{"formula": "reaction [Sn(OH)4(H2O)2] + HSO4⁻ + H⁺ ⇌ [Sn(SO4)(OH)2(H2O)3] + H2O in aqueous solution", "case": "ligand, in any protonation state: sulfate", "xc": "LC-ωPBE-D3(BJ)/SMD//B3LYP-D4 with no outer waters and a literature proton hydration energy", "remark": "not checked against measurements, and ωB97M-V/SMD's mean absolute error on binding constants is 8.1 log units", "log K at 25 °C": 6.0}